- Ni7Fe (C2/m): PBEsol mean distance from the Fe site to its 12 nearest neighbours 2.457 Å